formula  symmetry  system  functional  remark  result
elementary step Al(CH3CH(CH2)CH3)2* + ScI3* → Al(CH3CH(CH2)CH3)2I* + ScI2* on Al3Sc(111) with mixed Al/Sc termination  -  -  harmonic transition-state theory on r²SCAN+rVV10//rev-vdW-DF2  the same calculation in rev-vdW-DF2 missed its lab check on barriers; close to its periodic image, so may depend on the cell's size  log10 of the forward rate constant in s⁻¹ (200 °C, per site at unit coverages) -2.9; log10 of the forward rate constant in s⁻¹ (300 °C, per site at unit coverages) -0.2; log10 of the forward rate constant in s⁻¹ (400 °C, per site at unit coverages) 1.7
monoclinic HfO2  -  Ag replacing Hf (AgHf), net spin 0 μB at charge -1 and 1 μB at charge -2  r²SCAN  the host also self-traps holes; such energies were too low in their lab check  vertical emission energy if radiative (hole capture at charge -2) 0.61 eV; vertical photoionization energy (hole release from charge -1) 2.65 eV
amorphous indium-gallium oxide (1:1 In:Ga)  -  O atom (of a hydroxyl; neighbours Ga at 1.85 Å (which has 4 O), In at 2.14 Å (3 O); H at 0.992 Å; 0.99 Å from the defect) at interstitial H (charge -1; as a hydroxyl; nearest metals Ga at 2.3 Å, In at 2.5 Å, In at 2.8 Å, In at 3.1 Å and In at 3.4 Å)  LAK ΔSCF on r²SCAN geometries  a learned potential made the glass; metals trap two of the electrons, and in HSE06 such forms are almost never as stable as charge +1; includes a lasting rearrangement of the glass; without the cell's charged background, about 0.2 eV higher per unit of positive charge  core-level O 1s binding-energy shift (relative to its element's mean in the defect-free film) 0.99 eV
bare (0001) face of ruthenium  -  reaction Hf(NMe2)4 → C8H23HfN4* + H* (by C-H scission; Hf(NMe2)4 = tetrakis(dimethylamido)hafnium) at a full inhibitor layer of 1-hexyne (bound by BuCCH → C6H9* + ½ H2; 6.3 per nm²), 1.57 nm² cell, gas at 10 Pa  transition-state theory on optB88-vdW//r²SCAN+rVV10  not checked against measurements; a surface atom is drawn up, over an unknown barrier; from a constrained structure, not a true saddle; the final products' energy is unknown; with estimated vibrations  log10 of the net rate per site in s⁻¹, ignoring competing reactions (150 °C) -71.1; log10 of the net rate per site in s⁻¹, ignoring competing reactions (250 °C) -58.8; log10 of the net rate per site in s⁻¹, ignoring competing reactions (350 °C) -50.4
substitutional B atom in the topmost atomic layer of the stepped Mo(321) surface  -  -  rev-vdW-DF2  -  height of B above the clean surface's top atoms -0.51 Å; displacement of B from the lattice site 0.71 Å; distance from B to the nearest Mo 2.26 Å; Bader charge of B -0.80 e; largest displacement of a host atom 0.07 Å
bare W(110)  -  C atom (in CO; bonded to O, and to 3 W of the surface) of reacted tricarbonyl(2,3-dimethylbutadiene)ruthenium (split into C8H10O2Ru (on W) and CO (on W)), coverage 0.88 per nm²  RPBE ΔSCF on r²SCAN+rVV10 geometries  not checked against measurements; other products may be lower  core-level C 1s binding-energy shift (relative to C bonded to O and Ru in gaseous Ru(dmbd)(CO)3, after adding the adsorbate-free surface's work function) -2.86 eV
precursor complex in the gas-phase ligand metathesis of AlF3 with SiH2I2 giving AlF2I and SiH2FI  -  singlet  ωB97M-V//ωB97X-D3(BJ)  not checked against measurements  enthalpy at 298 K relative to the separated reactants -55.6 kJ/mol
amorphous In-Ga-Zn oxide (In:Ga:Zn = 4:2:3)  -  In atom (bonded to 6 O; 3.33 Å from the defect) at an O vacancy holding one H (charge +1; as H on metal; the missing O was bonded to 2 In and 2 Ga; nearest metals Ga at 1.8 Å, Ga at 2.1 Å, In at 2.5 Å, In at 2.5 Å and Zn at 3.2 Å)  r²SCAN  not checked against measurements; a learned potential made the glass; without the cell's charged background, about 0.2 eV higher per unit of positive charge; with the core hole its sign may differ  initial-state In 1s binding-energy shift (relative to its element's mean in the defect-free film) 0.42 eV; initial-state In 1s binding-energy shift (relative to the same atom without the defect) 0.40 eV
Si(110) slab with one H adsorbed on each Si atom of the top layer  -  reaction Si-H* + GeH4 → Si-GeH3* + H2, 1.25 nm² cell  ωB97M-V//r²SCAN+rVV10  r2SCAN+rVV10 missed its lab check on barriers  activation barrier (from the adsorbed state) 2.85 eV; transition-state energy (relative to the separated reactants) 2.66 eV
transition structure for gas-phase silyl-group transfer between CuI and Si2H6 to form Cu(SiH3) and SiH3I  -  singlet path  ωB97X-D3(BJ)  -  magnitude of the imaginary frequency 168 cm-1; Cu-Si distance (additional bond between the two reactants) 2.35 Å; Cu-Si Mayer bond order (additional bond between the two reactants) 0.56; total Hirshfeld charge on the first reactant's atoms 0.14 e
gas-phase reaction BCl2(NEt2) → BCl(NEt2) + Cl  -  -  PBE0-D3(BJ)  not checked against measurements  bond dissociation enthalpy at 298 K 495.8 kJ/mol; reaction entropy at 298 K and 1 bar 151 J/(mol K)
Si–O bond cleavage in Si(OH)F2-OSiH3 (a cluster model of SiO2) by HF together with H3O⁺ in aqueous solution  -  3 further explicit waters, etchant at 1 mol/L, its parts already together, associative path  LC-ωPBE-D3(BJ)/SMD//B3LYP-D4  this method missed its lab check; the change with temperature is unreliable  log10 of the Eyring rate per bond in s⁻¹ (80 °C, 1 mol/L of preassociated etchant) 3.4
amorphous InGaZnO4 (cooled at 270 K/ps)  -  O atom (bonded to 1 In, 1 Ga and 2 Zn; 2.83 Å from the defect) at an O vacancy holding two H (charge 0; as two H on metals; the missing O was bonded to 2 In and 2 Zn; nearest metals Zn at 1.8 Å, Zn at 2.0 Å, In at 2.2 Å, Ga at 3.4 Å and Ga at 3.5 Å)  LAK on r²SCAN geometries  such values missed their lab check; a learned potential made the glass; includes a lasting rearrangement of the glass  quadrupole coupling C_Q of ¹⁷O 1.07 MHz
ZnO  P6_3mc, #186  Ag replacing Zn at the I2 fault, (0001) plane,, charge -1  PBEsol on r²SCAN geometries  not checked against measurements  segregation energy (on the site nearest the fault plane, negative if bound, from the side of the polar fault on which the guest's energy is lower) 0.000 eV; segregation energy (on the lowest site near the fault, negative if bound, from the side of the polar fault on which the guest's energy is lower) -0.003 eV
gaseous CrH  -  name: chromium monohydride  ωB97X-D3(BJ)  -  Hirshfeld charge on the Cr atom 0.22 e; Hirshfeld charge on the H atom -0.22 e; Hirshfeld spin population on the Cr atom 5.02; Hirshfeld spin population on the H atom -0.02
cubic SiC (3C, F-43m) with 3.12% of the silicon atoms replaced by gallium (1.5×10²¹ cm⁻³)  -  periodic array of neutral dopants, at the undoped r2SCAN lattice, no spin-orbit coupling  r²SCAN  the same calculation in HSE06 missed its lab check  optical effective mass of the holes 0.743 m_e; unscreened plasma energy 1.67 eV
tetragonal P4mm KNbO3(001) slab between two TiC(001) contacts held at the same potential  -  16 cation planes thick, ending in NbO2 below and KO above, rock-salt TiC strained to fit the film, abrupt single-domain model  PBEsol on r²SCAN+rVV10 geometries  not checked against measurements; the electrode is strained by up to 8.1%; sensitive to the k-mesh; carriers spilled into the film in r2SCAN+rVV10, so barriers and fields reflect a pinned band edge, not the interface; such voltages were far off in lab checks, mostly with the wrong sign  built-in voltage (top electron barrier minus bottom, at zero displacement field) 0.13 V
the gas-phase dissociation Zn(allyl)Me⁻ → Zn(allyl)⁻ + CH3  -  -  ωB97M-V//ωB97X-D3(BJ)  not checked against measurements; the ion is at best metastable  dissociation energy at 0 K 1.59 eV
1,3-dimethylimidazol-2-ylidene adsorbed on amorphous SiO2 with 4.1 F per nm²  -  coverage 0.69 per nm², intact  r²SCAN+rVV10  one small patch, and a learned potential made the glass; the surface is metastable, as it has a lower form  deformation energy of the surface 2.18 eV; deformation energy of the adsorbate 0.12 eV; interaction energy of the deformed adsorbate and surface -3.87 eV; nonlocal dispersion term of the adsorption energy -0.50 eV
pristine C54 TiSi2(001)  -  N atom (bonded to C and N, and to Ti of the surface) of intact adsorbed benzotriazole, coverage 0.64 per nm²  r²SCAN ΔSCF on r²SCAN+rVV10 geometries  not checked against measurements; the thin slab distorts; the surface is metastable, as it has a lower form  core-level N 1s binding-energy shift (relative to N bonded to N and C in gaseous benzotriazole, after adding the adsorbate-free surface's work function) -2.39 eV; initial-state part of the N 1s shift (relative to N bonded to N and C in gaseous benzotriazole, after adding the adsorbate-free surface's work function) 0.86 eV; final-state (screening) part of the N 1s shift (relative to N bonded to N and C in gaseous benzotriazole, after adding the adsorbate-free surface's work function) -3.25 eV
CH4(ads) on NiAl(110) with Al/Ni termination  -  -  r²SCAN+rVV10//rev-vdW-DF2  the same calculation in rev-vdW-DF2 missed its lab check on binding energies  harmonic free energy of adsorption at 10 Pa (200 °C) 0.69 eV; harmonic free energy of adsorption at 10 Pa (300 °C) 0.84 eV; harmonic free energy of adsorption at 10 Pa (400 °C) 0.99 eV
2H-MoS2 (space group P63/mmc) with Nb replacing 4.17% of the Mo atoms (7.7×10²⁰ cm⁻³)  -  bulk layered crystal, periodic array of neutral dopants, at the undoped r2SCAN+rVV10 lattice, no spin-orbit coupling  TASK on r²SCAN+rVV10 geometries  not checked against measurements  shift of the valence band edge on doping (aligned at the host's cores) 0.084 eV; spectral weight kept by the valence band edge 96 %; share of the valence band edge on Nb 2.9 %; shift of the conduction band edge on doping (aligned at the host's cores) 0.028 eV; spectral weight kept by the conduction band edge 95 %; share of the conduction band edge on Nb 0.3 %
reaction Rh(Cp)* → Rh* + (Cp)* on Rh(111)  -  -  rev-vdW-DF2  this method missed its lab check; DFT didn't follow the whole path  activation barrier from the adsorbed reactant 0.71 eV
S-site N in free-standing 1T-HfS2 single layer  -  -  dielectric-dependent range-separated hybrid r²SCAN  depends on the cell's size; such values missed their lab check  transition level above valence band (+1/0) 0.36 eV; transition level below conduction band (+1/0) 2.70 eV; transition level relative to the vacuum level (+1/0) -7.14 eV